We ran MACE-MPA-0 (machine-learned potential) on trigonal Sr3TiAl2O9 [P-3m1] (-1% (0001) biaxial strain) and found that its lowest ω_opt(Γ) (< 0 if imaginary) is 108.0 cm^-1.
When B2PSb [R3m] (+1% uniaxial strain along [11-20]) is calculated with GGA-PBEsol (remark: doubtful: differences from other cells or methods may come from unequal k-meshes, smearings or other settings), the lowest ω_opt(Γ) (< 0 if imaginary) is 82.00 cm^-1.
We ran GGA-PBEsol on orthorhombic NbSi3CGe3 [Pmm2] and found that its lowest ω_opt(Γ) (< 0 if imaginary) is -76.02 cm^-1.
When cubic Cu3N (+3% [111] uniaxial strain) is calculated with AM05, the lowest ω_opt(Γ) (< 0 if imaginary) is 79.26 cm^-1.
When tetragonal SrAuZn2Sn [I4mm] is calculated with PET-MAD-S 1.6 (machine-learned potential), the lowest ω_opt(Γ) (< 0 if imaginary) is 48.57 cm^-1.
We ran SevenNet-0 (machine-learned potential) on orthorhombic CsLiS2 [Imm2] and found that its lowest ω_opt(Γ) (< 0 if imaginary) is 57.99 cm^-1.
We ran GGA-PBEsol on orthorhombic InGa6As5Sb2 [Imm2] (-2% (001) biaxial strain) and found that its lowest ω_opt(Γ) (< 0 if imaginary) is 28.72 cm^-1.
When Sn7C [Pm] (+5.4% shear strain between [001] and [010]) is calculated with SevenNet-l3i5 (machine-learned potential), the lowest ω_opt(Γ) (< 0 if imaginary) is 29.58 cm^-1.
When trigonal Ti6O [P-31m] (-1% [11-20] uniaxial strain) is calculated with r²SCAN, the lowest ω_opt(Γ) (< 0 if imaginary) is 153.0 cm^-1.
When orthorhombic Mg2Cu3In [Cmmm] is calculated with HSE, the lowest ω_opt(Γ) (< 0 if imaginary) is 51.54 cm^-1.
When cubic HgPt3Al8 [Pm-3m] is calculated with rev-vdW-DF2, the lowest ω_opt(Γ) (< 0 if imaginary) is 87.01 cm^-1.
When defect chalcopyrite ZnGa2Se4 [I-4] is calculated with r²SCAN, the lowest ω_opt(Γ) (< 0 if imaginary) is 82.01 cm^-1, the mean phonon thermal conductivity κph at a temperature of 300 K is 8.408 W/m-K, the κ_lat ⊥ c at 300 K is 7.538 W/m-K, the κph ∥ c at 300 K is 10.15 W/m-K and the Tr(κL)/3 at 300 K with zero isotopic mass variance is 8.672 W/m-K.
We ran r²SCAN on tetragonal SrPdGe3 [I4mm] (at 5 GPa) and found that its lowest ω_opt(Γ) (< 0 if imaginary) is 98.96 cm^-1.
When PtAu2Cu [Cmmm] is calculated with GGA-PBEsol, the lowest ω_opt(Γ) (< 0 if imaginary) is 40.54 cm^-1, the dimensionless electron–phonon coupling λel-ph is 0.133 and the electron mean free path (EMFP) at 300 K is 32.03 nm.
When trigonal RaMgAsH [P3m1] is calculated with PET-MAD-S 1.6 (machine-learned potential), the lowest ω_opt(Γ) (< 0 if imaginary) is 79.72 cm^-1.
We ran MACE-MPA-0+D3(BJ) (machine-learned potential) on orthorhombic CCl2F2 [Fdd2] (remark: doubtful: it relaxed to a cell whose proportions differ from the given one's by over 8%) and found that its lowest ω_opt(Γ) (< 0 if imaginary) is 21.65 cm^-1.
We ran GAM on NbPtZn [P-6m2] and found that its lowest ω_opt(Γ) (< 0 if imaginary) is 64.11 cm^-1.
We ran r²SCAN on orthorhombic MgCd2Zn2O5 [Imm2] and found that its lowest ω_opt(Γ) (< 0 if imaginary) is 48.36 cm^-1.
We ran MACE-MPA-0 (machine-learned potential) on trigonal In5AlAs2Sb4 [P3m1] (+1% (0001) biaxial strain) and found that its lowest ω_opt(Γ) (< 0 if imaginary) is 22.54 cm^-1.
When VP2 [C2/m] (+1.6% uniaxial strain along [001]) is calculated with r²SCAN, the lowest ω_opt(Γ) (< 0 if imaginary) is 222.5 cm^-1.
When tetragonal TaPd [P4/nmm] is calculated with optB88-vdW, the lowest ω_opt(Γ) (< 0 if imaginary) is 124.1 cm^-1.
When trigonal HfPtS4 [P-3m1] (+1% (0001) biaxial strain) is calculated with LDA, the lowest ω_opt(Γ) (< 0 if imaginary) is 32.33 cm^-1.
When orthorhombic InAl3P3Sb [Pmm2] (-1.5% (001) biaxial strain) is calculated with GGA-PBEsol, the lowest ω_opt(Γ) (< 0 if imaginary) is 59.07 cm^-1.
We ran GGA-PBEsol on tetragonal LaAgMo2O8 [I-4] (+1.5% (001) biaxial strain) and found that its lowest ω_opt(Γ) (< 0 if imaginary) is 66.83 cm^-1, its mean electronic dielectric constant ε∞ is 4.976, its static refractive index n(0) averaged over directions is 2.231 and its ne − no is -0.035.
When NiAs-type IrSn [P63/mmc] (+1.5% (11-20) biaxial strain, out-of-plane dimension fixed) is calculated with HSE, the lowest ω_opt(Γ) (< 0 if imaginary) is 97.79 cm^-1.
We ran optB86b-vdW on cubic TiNi2 [Fd-3m] and found that its lowest ω_opt(Γ) (< 0 if imaginary) is -42.46 cm^-1.
We ran r²SCAN on orthorhombic Cu3SeF2 [Immm] (using the Ag3SeF2 cell parameters) and found that its lowest ω_opt(Γ) (< 0 if imaginary) is -59.77 cm^-1.
We ran vdW-DF3-opt1 on L12 TiIr3 [Pm-3m] (+2% (111) biaxial strain) and found that its lowest ω_opt(Γ) (< 0 if imaginary) is 112.0 cm^-1.
We ran PET-MAD-S 1.6 (machine-learned potential) on monoclinic SrCu2Sn2 [C2/m] and found that its lowest ω_opt(Γ) (< 0 if imaginary) is 75.88 cm^-1.
When AuAs [P21/m] (on the lattice of AuSb) is calculated with PET-OMat-S (machine-learned potential), the lowest ω_opt(Γ) (< 0 if imaginary) is 54.58 cm^-1.
We ran rev-vdW-DF2 on Ca2AuCu [P4/mmm] and found that its lowest ω_opt(Γ) (< 0 if imaginary) is 60.88 cm^-1.
We ran PET-OMat-S (machine-learned potential) on CdY4Se7 [Cm] and found that its lowest ω_opt(Γ) (< 0 if imaginary) is 40.03 cm^-1.